Calculated properties

Formula	System	Theory	Remark	Result
near-interface V_O plus N for SiO2 on Si(001) (interface model 3)	d_int = 1.8 Å (in a-SiO2, from interface #1)	DFT-HSE06	one site in one model; shallow levels aren't counted; includes a wider rearrangement of the stack; the defect moves or rebonds away from this site; its depth differs with its charge	charge state of lowest formation energy with EF at the silicon valence band edge 1 e; thermodynamically stable charge state for EF at the Si CBM -1 e
wurtzite Al0.67Sc0.33N alloyed with Y at 16.7% of the cation sites	(0001) thin film, -1% epitaxial strain, one Al24Sc16Y8N48 SQS supercell, lowest unconstrained path found for ferroelectric switching of 48 f.u.	HSE06 on r2SCAN+rVV10 geometries	not checked against measurements	ΔEsw (switching barrier) 47.9 meV per formula unit
intermediate of the gas-phase protolysis RuCp2 + PH3 → Ru(PH2)Cp + CpH	singlet, whose only reacting bonds are the old Ru-C and the new Ru-P, off the path	r2SCAN-D4//ωB97X-D3(BJ)	not checked against measurements	relative enthalpy at 298 K (vs. separated reactants) 117.3 kJ mol⁻¹
amorphous gallium zinc oxide with an atomic Ga:Zn ratio of 2:1	O atom (neighbours Ga at 1.82 Å (which has 4 O), Ga at 1.83 Å (4 O), Zn at 2.03 Å (4 O)), pristine structure from quench run 3	DFT-r2SCAN	not checked against measurements; a learned potential made the glass	initial-state O 1s core-level shift (CLS) from the mean O binding energy in the defect-free film 0.00 eV
oxygen-vacancy–nitrogen complex near the interface of a-Al2O3-capped β-Ga2O3(-201)	depth 1.1 Å in β-Ga2O3 (from interface 1)	DFT-HSE06	one site in one model	net spin moment, q = -1 0.00 μB; N–Ga bond length, the shortest bond of the N atom, in charge state -1 1.798 Å; IAO charge on the nitrogen atom (q = -1) -0.97 e
amorphous HfO2 with a surface fluorine density of 6.7 nm⁻²	Al atom (bonded to 3 C, and to O of the surface) of intact adsorbed AlMe3, adsorption density 0.84 nm⁻²	r2SCAN+rVV10	one small patch, and a learned potential made the glass; the surface is metastable, as it has a lower form	smallest bond length d(Al–C) 1.94 Å; longest Al-C bond distance 2.05 Å; Al–O bond length to the surface 1.89 Å; height z (z = 0 at the top heavy atom of the adsorbate-free surface) -1.2 Å
alpha-cristobalite SiO2 (101) surface carrying 4.9 × 10¹⁴ single silanols/cm²	gain peak (mostly the O-H stretch of hydrogen-bonded OH bonded to Mo) in the infrared difference spectrum (after less before, reacting groups only, field normal to the surface, 20 cm-1 line width) of the step O-MoOCl3* + H2O → O-MoOCl2(OH)* + HCl (earlier: MoOCl4 binds at O-H and loses Cl as HCl), simulation cell of 1.6 nm²	r2SCAN+rVV10	not checked against measurements; the product may have lower forms	IR band strength gained per cell, quoted for a single line with the same peak height 230 km/mol
MgAl2O4 with an amorphous structure	one triplet O2 molecule, most favorable site in one cell, center to nearest glass atom 2.22 Å before insertion, shortest contact after insertion 2.44 Å for O–O	r2SCAN+rVV10	not checked against measurements; a learned potential made the glass; the search can miss sites where the gas takes an electron or reacts	insertion energy (from the gas phase, negative when bound) 1.31 eV; zero-point energy correction to the solution energy 0.06 eV